First-principles data

HSE06 (relaxed in HSE06) run on interstitial oxygen in amorphous indium gallium zinc oxide (In:Ga:Zn = 2:1:2), site that relaxes to a peroxide ion in charge state 0, with one O bonded to Ga at 2.12 Å and In at 2.23 Å and the second O to Ga at 1.94 Å and Zn at 1.97 Å, EF = E_CBM, μ referenced to ½O₂ (remark: a learned potential made the glass; not checked against measurements, and a related check on crystals missed; one site in one model; includes a lasting rearrangement of the glass; the glass itself moved as HSE06 relaxed it) finished: E^f (q = -1) = 0.48 eV
HISS run on interstitial H atom in the vicinity of the a-La₂O₃/a-SiO₂ interface, distance to interface 1 = 2.4 Å, in a-SiO₂, CN(O) = 1 at q = +1, CN(Si) = 1 at q = -1, EF - E_VBM(a-La₂O₃) = 0, μ referenced to H₂ molecules (remark: one site in one model; includes a wider rearrangement of the stack; not converged with the cell's size; not checked against measurements) finished: defect formation energy E_f for q = -1 = 4.45 eV
HSE06 (relaxed in HSE06) run on oxygen vacancy in amorphous Sn–Zn–O (Sn:Zn = 1:2), mean over sites, Fermi level at the conduction band minimum, against ½O₂ (remark: a learned potential made the glass; not checked against measurements; some of its traps are shallow in r2SCAN, and may ionise in a larger cell) finished: E^f (q = 0) = 3.17 eV
HISS run on interstitial O atom in the vicinity of the a-HfO₂/a-In₃GaZn₂O₈ interface, 5.1 Å past interface 1 into the amorphous HfO₂, for q = +2 bound to 3 Hf + 1 O, for q = -2 bound to 3 Hf, EF at the a-In₃GaZn₂O₈ valence-band edge, reference O₂ molecules (remark: one site in one model; includes a wider rearrangement of the stack; the defect moves or rebonds away from this site; not checked against measurements) finished: defect formation energy E_f for q = -2 = 3.81 eV
optB88-vdW//rev-vdW-DF2 run on Al(C₂H₅)₃Cl adsorbed on the Al-terminated NiAl(100) surface (remark: the same calculation in rev-vdW-DF2 missed its lab check) finished: formation energy relative to Al(s), CH₄(g), HCl(g) and H₂(g) = 0.57 eV
hybrid DFT (HSE06) run on V_O near the orthorhombic HfO₂(100)/amorphous SiO₂ interface, 2.1 Å into the amorphous SiO2 from interface 2, at a site bonded to 2 Si, Fermi level at the VBM of orthorhombic HfO2, against O2 molecules (remark: one site in one model; not converged with the cell's size; not checked against measurements) finished: defect formation energy E_f for q = +2 = 2.13 eV
HISS run on interstitial O near the HfO₂/GaN(0001) interface, 0.3 Å into the GaN from interface 1, the Ga face, (0001), of GaN against HfO2, bonded to 1 Ga + 1 N at charge 0, bonded to 1 Ga + 2 Hf at charge -2, Fermi level at the VBM of GaN, against O2 molecules (remark: one site in one model; not checked against measurements) finished: defect formation energy E_f for q = 0 = 0.36 eV
rev-vdW-DF2 run on CH₂CHCH₂-precovered Ir(211) (1.8 CH₂CHCH₂ per nm²) with adsorbed CH₂OH, simulation cell of 1.09 nm² in the surface plane (remark: this method missed its lab check on clean surfaces) finished: formation energy w.r.t. CH₄(g) + H₂O(g) + H₂(g) = 0.40 eV
hybrid DFT (HSE06) run on near-interface O vacancy in SiO₂/GaN(11̄00), a-SiO₂, distance to interface 1: 4.5 Å, site coordination: 2 Si, EF = E_VBM(GaN), reference: O₂ molecule (remark: one site in one model; not converged with the cell's size; not checked against measurements) finished: defect formation energy E_f for q = +2 = 3.52 eV
RPBE//rev-vdW-DF2 run on Ru(chd)(CO)2 adsorbed on Al/Ru-terminated RuAl(110), chd: 1,3-cyclohexadiene (remark: the same calculation in rev-vdW-DF2 missed its lab check) finished: formation energy relative to Ru(s), CH₄(g), H₂O(g) and H₂(g) = 9.79 eV
rev-vdW-DF2 run on adsorbed SiCH₃ on θ-CuAl₂(101) with mixed Al/Cu termination (remark: this method missed its lab check) finished: formation energy w.r.t. CH₄(g) + SiH₄(g) + H₂(g) = 0.16 eV
RPBE//rev-vdW-DF2 run on HCOO adsorbed on Rh(111) precovered with 1.3 hfac per nm², 1.57 nm² cell, hfac: hexafluoroacetylacetonate (remark: the same calculation in rev-vdW-DF2 missed its lab check on clean surfaces) finished: formation energy w.r.t. H₂O(g) + CH₄(g) + H₂(g) = 2.06 eV
r2SCAN+rVV10//rev-vdW-DF2 run on Si/Ti-terminated Ti₅Si₃(0001) with adsorbed SiCl₃ (remark: the same calculation in rev-vdW-DF2 missed its lab check; run without spin, with rev-vdW-DF2's change with spin added; the program warned about an electronic state) finished: formation energy w.r.t. HCl(g) + SiH₄(g) + H₂(g) = -5.30 eV
optB88-vdW//rev-vdW-DF2 run on Ta(HI)(NH)I₄* on the N-terminated ε-TaN(101̄1) surface (remark: the same calculation in rev-vdW-DF2 missed its lab check; some starts fell apart, so it may be short-lived) finished: formation energy relative to Ta(s), HI(g), NH₃(g) and H₂(g) = -7.52 eV
rev-vdW-DF2 run on Co(CH3C(O)CC(CH3)O)(acac) adsorbed on Co/Si-terminated CoSi2(110), acac: acetylacetonate (remark: this method missed its lab check) finished: formation energy relative to Co(s), CH₄(g), H₂O(g) and H₂(g) = 9.12 eV
HISS run on V_O near the orthorhombic HfO₂(100)/amorphous Al₂O₃ interface, 0.1 Å into the orthorhombic HfO2 from interface 2, at a site bonded to 1 Al + 2 Hf, Fermi level at the VBM of orthorhombic HfO2, against O2 molecules (remark: one site in one model; includes a wider rearrangement of the stack; not checked against measurements) finished: defect formation energy E_f for q = -2 = 19.26 eV
DFT (r2SCAN) run on O vacancy near the interface of SiO₂ on Si₀.₇₅Ge₀.₂₅(110) strained to Si, a-SiO₂, distance to interface 1: 0.3 Å, site coordination: 2 Si, EF = E_VBM(Si₀.₇₅Ge₀.₂₅), reference: O₂ molecule (remark: one site in one model; includes a wider rearrangement of the stack; not checked against measurements) finished: defect formation energy E_f for q = -1 = 6.79 eV, defect formation energy E_f for q = -2 = 7.50 eV
HSE06 (relaxed in HSE06) run on single absorbed water molecule (intact H₂O or 2 OH) in bulk amorphous Ga-Zn oxide, Ga:Zn = 1:2, at a site beside a void where it rests at charge 0 as two hydroxyls, with O bonded to Ga at 1.98 Å, Zn at 2.06 Å, Zn at 2.11 Å, and O bonded to Zn at 2.03 Å, Zn at 2.08 Å, Zn at 2.09 Å, Fermi level at the conduction band minimum, against water vapour (remark: a learned potential made the glass; not checked against measurements, and a related check on crystals missed; without dispersion; one site in one model) finished: E^f (q = 0) = -1.22 eV
rev-vdW-DF2 run on Al(C2H5)(hfac) adsorbed on Al/Cu-terminated η2-CuAl(001) (axes b < c < a), hfac: hexafluoroacetylacetonate (remark: this method missed its lab check) finished: formation energy relative to Al(s), CH₄(g), H₂O(g), HF(g) and H₂(g) = 6.51 eV
rev-vdW-DF2 run on Si-terminated hexagonal MoSi₂(101̄1) with adsorbed SiBr₂CH₃ (remark: this method missed its lab check; some starts fell apart, so it may be short-lived) finished: energy of formation from CH₄(g), SiH₄(g), HBr(g) and H₂(g) = -2.23 eV
DFT (r2SCAN) run on an O vacancy near the interface of HfO2/SiO2 on Si0.75Ge0.25(001) strained to Si, 1.3 Å into the amorphous SiO2 from interface 1, the upper (001) face of Si0.75Ge0.25 against SiO2, at a site bonded to 2 Si, Fermi level at the VBM of Si0.75Ge0.25, against O2 molecules (remark: one site in one model; not checked against measurements) finished: defect formation energy E_f for q = 0 = 5.83 eV
HISS run on an O vacancy near the interface of SiO2 on Si(110), 2.6 Å into the amorphous SiO2 from interface 2, at a site bonded to 2 Si, Fermi level at the VBM of Si, against O2 molecules (remark: one site in one model; the carrier is trapped on other atoms nearby; its rebonding leaves an atom further out short of a bond; not checked against measurements) finished: defect formation energy E_f for q = +1 = 6.23 eV
HSE06+D3(BJ) run on single O vacancy near where noncrystalline Al₂O₃ meets the (001) face of SnO, a-Al₂O₃, distance to interface 2: 0.8 Å, site coordination: 2 Al, EF = E_VBM(SnO), reference: O₂ molecule (remark: one site in one model; includes a wider rearrangement of the stack; not converged with the cell's size; a lower structure may be missing; not checked against measurements) finished: defect formation energy E_f for q = +2 = 5.91 eV
hybrid DFT (HSE06) run on Ga_Si near the Si₃N₄/Al₀.₂₅Ga₀.₇₅N polar-face interfaces, 1.9 Å into the amorphous Si3N4 from interface 1, the metal face, (0001), of Al0.25Ga0.75N against Si3N4, at a site bonded to 4 N, Fermi level at the VBM of Al0.25Ga0.75N, against α-Ga and Si (remark: one site in one model; the defect moves or rebonds away from this site; a hybrid's energy for a metal is a doubtful reference; not checked against measurements) finished: defect formation energy E_f for q = 0 = 3.77 eV, defect formation energy E_f for q = -1 = 4.86 eV